First-principles data

According to r2SCAN meta-GGA, an O atom (bonded to 2 Ga and 1 Zn; 3.42 Å from the defect) at interstitial H (charge -1; as a hydroxyl; nearest metals Zn at 2.3 Å, Zn at 2.4 Å, Zn at 2.5 Å, Ga at 2.5 Å and Zn at 2.7 Å) in a-Ga-Zn-O (cation ratio Ga:Zn = 1:5) (remark: such values missed their lab check; a learned potential made the glass; metals trap two of the electrons, and in HSE06 such forms are almost never as stable as charge +1; includes a lasting rearrangement of the glass) has a ¹⁷O quadrupole coupling constant (C_Q) of 5.76 MHz and a quadrupolar asymmetry of 0.13. At the r2SCAN meta-GGA level, a freestanding 0.72-nm-thick (100)-oriented thin film of cubic AlNi (Pm-3m) (5 atomic layers, both faces Al-terminated, 300 K, current along [011]) (remark: not checked against measurements; magnetic here, unlike the bulk, perhaps spuriously; another spin state competes) shows a Sharvin conductance per unit width with EF shifted by +0.1 eV of 10.9 G₀/nm. According to transition-state theory on r2SCAN+rVV10 with PBEsol's prefactor, one adsorbed nickel atom at a step with a triangular microfacet (B type) on the (111) surface of platinum (remark: this method missed its lab check on barriers; the slab's magnetism may be an artefact) has a single-path rate of adatom descent at the step via the hopping mechanism at 25 °C of 92 s⁻¹, a single-path rate of adatom descent at the step via the hopping mechanism at 100 °C of 12000 s⁻¹, a single-path rate of adatom descent at the step via the hopping mechanism at 250 °C of 3.1e+06 s⁻¹ and a single-path rate of adatom descent at the step via the hopping mechanism at 400 °C of 6.8e+07 s⁻¹. At the HSE06 on r2SCAN geometries level, a Ga atom (with a share of the trapped electrons; neighbours O at 1.91, 1.95 and 2.01 Å; nearest metal Ga at 2.45 Å; 1.63 Å from the defect) at an O vacancy with one H 2.5 Å away (charge -1; as H on metal; the missing O was bonded to 3 Ga; the metals nearest to the vacant site are Ga at 1.1 Å, Ga at 1.6 Å, Ga at 2.5 Å, Ga at 3.1 Å and Ga at 3.4 Å) in amorphous Ga2O3 (remark: such values missed their lab check; a learned potential made the glass; metals trap two of the electrons) shows a ⁷¹Ga C_Q of -27.5 MHz and a quadrupolar asymmetry of 0.43. According to ωB97M-V//r2SCAN+rVV10, the reaction Y(OCH3)* + F* + Si(CH3)3(OCH3)(g) → Y(OCH3)2* + SiF(CH3)3(g) at a top Y atom (originally bonded to 3 O and 3 F) on fluorinated bixbyite Y2O3(111), with 3.1 F per nm² (1.94 nm² cell) (remark: not checked against measurements) has a ligand uptake energy (negative = exothermic) of 0.00 eV. At the PBEsol on rescaled r2SCAN geometries level, a freestanding [111]-oriented nanowire, 1.52 nm in diameter, of cubic Ir (Fm-3m) (85 atoms per repeat) (remark: this method missed its lab check on elements' work functions) shows a work function of 5.00 eV. At the HSE06 hybrid DFT level, vanadium (V, which isn't a vacancy) on Al's site in InAl3As4 (P-43m) (an ordered alloy) (remark: less sure for a partly filled d or f shell; this method missed its lab check) shows a (0/−) defect level above the top of the valence band of 1.43 eV and a (0/−) defect level below the bottom of the conduction band of 0.72 eV. According to HISS, H at an interstitial site near the interface between the MoS2 monolayer and its amorphous Al2O3 overlayer (5.7 Å into the amorphous Al2O3 from interface 2, bonded to 1 O at charge +1, bonded to 2 Al at charge -1) (remark: one site in one model; a metastable level in HSE06; the same calculation in HSE06 missed its lab check) has an Et − EV (0/-1, ML MoS2) of 0.44 eV. According to DD-RSH-CAM, a substitutional rhenium impurity at the aluminum site (ReAl) in CuAu-ordered Ga0.5Al0.5As (an ordered alloy) (remark: a charge may not be stable) has a max. stable charge state q of 2 e. At the HSE06 on r2SCAN geometries level, an O atom (bonded to 3 Ga; 2.74 Å from the defect) at an O vacancy holding two H (charge +2; as one H on metal and a hydroxyl; the missing O was bonded to 3 Ga; nearest metals Ga at 1.8 Å, Ga at 1.8 Å, Ga at 2.5 Å, Ga at 3.3 Å and Ga at 3.4 Å) in a-Ga-Zn-O (cation ratio Ga:Zn = 5:1) (remark: such values missed their lab check; a learned potential made the glass) shows a ¹⁷O quadrupole coupling constant (C_Q) of 5.19 MHz. At the optB88-vdW//rev-vdW-DF2 level, the reaction Rh(hfac)(CO)2* → Rh(CF3C(O)CC(CF3)O)(CO)2* + H* on Rh(111) precovered with 4.5 C2H5 per nm² (1.57 nm² cell, hfac: hexafluoroacetylacetonate) (remark: the same calculation in rev-vdW-DF2 missed its lab check on clean surfaces' barriers; the barrier may be too high, as the path starts above the reactants' lowest state) shows an ETS − EIS, with the adsorbed reactant as initial state of 1.71 eV, an apparent activation energy relative to the gas-phase reactant of -0.69 eV and a difference in gas-referenced transition-state energy between the covered and clean surfaces (covered − clean) of 1.23 eV. At the rev-vdW-DF2//r2SCAN+rVV10 level, the etch step (*Ge)SiCl3 + Cl(g) → *Ge• + SiCl4(g) (Cl• breaking the last Si-Ge back bond, from the Si side; once the site has reacted with 2 Cl2) on Cl-terminated Si0.5Ge0.5(100)-(2×1) surface with one Cl per dimer atom (at a site where one Si atom starts bonded to Cl at 2.07, Cl at 2.07, Cl at 2.09, Cl at 2.68, Ge at 2.55 Å, 1.22 nm² cell) (remark: r2SCAN+rVV10 missed its lab check on barriers; includes the strain of a crowded layer; one random arrangement of the alloy; other bonds change too; semilocal DFT tends to lower or remove radicals' barriers) shows a reverse reaction barrier with the products still adsorbed of 4.33 eV.